formula  symmetry  case  method  result
monoclinic HfO2  P21/c  F on O's site next to Nb on Hf's site, charge 0, spin 1, on the O site with 3 Hf at a mean 2.08 Å, about C1 symmetry, nucleus: Hf with 7 O at 2.04 to 2.26 Å, 3.33 Å from the atom with the most spin  r2SCAN on HSE06 geometries  ∫(ρ↑ − ρ↓) dV over the atom's Voronoi cell 0.013 electrons
4H-SiC  -  chlorine dopant on a carbon site adjacent to silicon on the carbon site, 4H polytype, charge +2, spin 1/2, on the hexagonal site of C and the quasi-cubic site of C, about Cs symmetry, nucleus: Si with 3 C at 1.84 Å, 1 Cl at 2.54 Å and 3 Si at 2.62 to 2.64 Å, with the most spin  HSE06  ∫(ρ↑ − ρ↓) dV over the atom's Voronoi cell 0.334 electrons; PAW-sphere s spin population of the atom 0.018 electrons; Np↑ − Np↓ in the atom's PAW sphere 0.143 electrons; d-projected spin magnetization within the atom's PAW sphere 0.012 electrons